Computed values

a single Zn adatom at an A step (with a square microfacet) of Cu(111) by transition-state theory on r2SCAN+rVV10 (remark: this method missed its lab check on barriers) -> rate per path of hopping along the step's foot (25 °C) 6.7e+07 s⁻¹, rate per path of hopping along the step's foot (100 °C) 5.9e+08 s⁻¹, rate per path of hopping along the step's foot (250 °C) 7.2e+09 s⁻¹, rate per path of hopping along the step's foot (400 °C) 2.9e+10 s⁻¹
cubic AlSc in Pm-3m, No. 221, migration of the S interstitial, under 1 bar each of H2S and H2, as if the solution stayed dilute and no compound formed by r2SCAN+rVV10 + harmonic transition-state theory on rescaled r2SCAN geometries and vibrations (remark: not checked against measurements; the whole cell distorts at a saddle, so it may depend much on the cell's size; beyond the dilute limit, so only a formal value) -> log10 of the permeability in atoms/(m s) (100 °C) 10.8, log10 of the permeability in atoms/(m s) (400 °C) 14.9, log10 of the permeability in atoms/(m s) (800 °C) 17.0
second transition state in the aqueous cleavage of the Si-N bond of Si(OH)2F-NHSiH3 (a cluster model of silicon nitride) by two HF, 3 further explicit waters, etchant at 1 mol/L, its parts already together, associative path; at this point: Si-N breaks by ωB97M-V/SMD//B3LYP-D4 -> Si-N Wiberg bond order (bond to the leaving group) 0.24, intrinsic atomic orbital charge on the central Si 1.98 e, intrinsic atomic orbital charge on the leaving N -0.97 e
unsupported (100) nanosheet comprising 6 cationic layers of antipolar Pbca-Hf₀.₅Zr₀.₅O₂, indexed on a 10.0 × 5.2 × 5.1 Å cell, Hf and Zr in alternate planes, with 1 × (3 O replaced by 2 N) on each face per 27 Å² cell by PBEsol on r2SCAN+rVV10 geometries (remark: not checked against measurements) -> surface energy (mean of both faces, relative to the crystal and free NH3 and H2O at 0 K) 4.6 J/m², energy relative to the bulk monoclinic (P21/c) phase and free NH3 and H2O at 0 K 1305.9 meV per cation, energy of the crystal that it was cut from relative to the bulk monoclinic (P21/c) phase 40.9 meV per cation, magnitude of the difference between its faces' vacuum levels 1.23 eV